Pd2In2O7 (space group Fd-3m) by DFT-r2SCAN -> dimensionless Fröhlich coupling strength for electrons 2.84, e⁻ polaron binding energy 117 meV, conduction-band polaron mass 12 m0, valence-band Fröhlich constant 1.62, hole polaron stabilization energy 66 meV, hole polaron effective mass 3.2 m0
MgO2Zn (space group No. 156) by DFT-HSE06 -> optical dielectric constant 3.46, refr. index 1.86, Δn 0.036, reflectivity below the band gap 0.090, electronic part of the polarisability (αel) 4.60 Å³ per formula unit
MgO4Sc2 (space group No. 227), electrons as charge carriers by r2SCAN+SOC -> S (600 K, doping 1e+18 cm⁻³) -639 μV/K, S (600 K, doping 1e+19 cm⁻³) -441 μV/K, S (600 K, doping 1e+20 cm⁻³) -248 μV/K, S (600 K, doping 1e+21 cm⁻³) -91 μV/K
As2CaO6 (space group No. 162) by DFT-r2SCAN -> ω_max 786 cm-1, maximum longitudinal phonon frequency at the Gamma point 786 cm-1, ⟨ωph⟩ 436 cm-1, Debye characteristic temperature from the first moment of the phonon spectrum 837 K, largest gap in the vibrational density of states (VDOS) 0 cm-1, ZPE 81.2 meV atom⁻¹
LaMoO6Sr2 (space group No. 14) by r2SCAN+U -> r.m.s. amplitude of vibration of molybdenum parallel to the a axis at 298 K 0.063 Å, rms displacement u_rms of Mo along [010] at T = 298 K 0.060 Å, r.m.s. amplitude of thermal vibration of Mo along the c-axis at T = 298 K 0.066 Å, r.m.s. amplitude of vibration of oxygen parallel to the a axis at 298 K 0.099 Å, rms displacement u_rms of O along [010] at T = 298 K 0.101 Å, r.m.s. amplitude of thermal vibration of O along the c-axis at T = 298 K 0.106 Å
AgScSn (space group No. 189), electrons as charge carriers by r2SCAN+SOC (remark: The undoped crystal's own electrons and holes change the coefficient by 10 μV/K or more up to 10²¹ per cm³ at 300 K, up to 10²¹ at 600 K and up to 10²¹ at 900 K, and the second set's often at heavier doping and lower temperature too. Those values, of which some even have their sign reversed, hang on the overlap, and on giving electrons and holes the same relaxation time. r2SCAN can close a real gap. HSE06 gives these bands no gap) -> S (900 K, doping 1e+18 cm⁻³) 8 μV/K, S (900 K, doping 1e+19 cm⁻³) 7 μV/K, S (900 K, doping 1e+20 cm⁻³) 5 μV/K, S (900 K, doping 1e+21 cm⁻³) -11 μV/K
GeLi2S4Zn (space group No. 7) by DFT-r2SCAN -> maximum thickness-shear electromechanical coupling coefficient k² 2.0 %, maximum e31,f of a clamped film 0.26 C/m², maximum harvesting FOM (e31,f)²/(ε_0ε_r) 0.99 GPa
SeTe3Zn4 (space group No. 215) by r2SCAN+rVV10 and r2SCAN (remark: signs depend on the cell's orientation) -> piezoelectric modulus e14 0.05 C/m²
AgGa5S8 (space group No. 111), temp. 600 K by DFT-r2SCAN -> phononic part of the thermal conductivity for heat flow along the crystallographic a axis 2.3 W m⁻¹ K⁻¹, κL,b 2.3 W m⁻¹ K⁻¹, lattice thermal conductivity along [001] 0.66 W m⁻¹ K⁻¹
anti-bixbyite N2Zn3 by r2SCAN+SOC (remark: The undoped crystal's own electrons and holes change the coefficient by 10 μV/K or more up to 10¹⁹ per cm³ at 300 K, up to 10²⁰ at 600 K and up to 10²⁰ at 900 K, and the second set's often at heavier doping and lower temperature too. Those values, of which some even have their sign reversed, hang on the gap, and on giving electrons and holes the same relaxation time. r2SCAN usually makes a gap too narrow. HSE06 gives these bands a gap of 0.93 eV) -> S (undoped, τ ∝ 1/DOS, 300 K) -84 μV/K, S (undoped, τ ∝ 1/DOS, 600 K) -39 μV/K, S (undoped, τ ∝ 1/DOS, 900 K) -31 μV/K
CsCoCl3·2H2O (space group Pcca) by r2SCAN+U -> r.m.s. amplitude of vibration of cesium parallel to the a axis at 298 K 0.179 Å, rms displacement u_rms of Cs along [010] at T = 298 K 0.170 Å, r.m.s. amplitude of thermal vibration of Cs along the c-axis at T = 298 K 0.190 Å, r.m.s. amplitude of vibration of cobalt parallel to the a axis at 298 K 0.120 Å, rms displacement u_rms of Co along [010] at T = 298 K 0.136 Å, r.m.s. amplitude of thermal vibration of Co along the c-axis at T = 298 K 0.130 Å
FRhS (space group No. 156) by r2SCAN+rVV10 -> calculated band gap 1.17 eV
AuRbSe (space group No. 63) by r2SCAN and r2SCAN+rVV10 -> optical dielectric constant 4.58, ionic dielectric constant 2.69, refr. index 2.14, Δn 0.501, reflectivity below the band gap 0.132, electronic part of the polarisability (αel) 12.2 Å³ per formula unit
Sr2Al6O11 (space group Pnnm), at 600 K by DFT-r2SCAN -> κL along a in a single 100 nm grain 2.4 W m⁻¹ K⁻¹, b-axis lattice thermal conductivity of a single 100 nm grain 1.5 W m⁻¹ K⁻¹, c-axis lattice thermal conductivity of a single 100 nm grain 2.5 W m⁻¹ K⁻¹
CdCu2GeS2Te2 (space group No. 5) by DFT-r2SCAN -> average electronic dielectric constant 11.31
Se2TbTl (space group No. 166) by r2SCAN and r2SCAN+rVV10 -> static k value 21.0